{"compound": "adsorbed O2 on clean ZrN(100)", "system": "associative (non-dissociative) adsorption at 0.73 nm⁻²", "method": "vdW-DF2", "shortest bond length between an O atom of the adsorbate and an Zr atom of the surface [Å]": 2.08}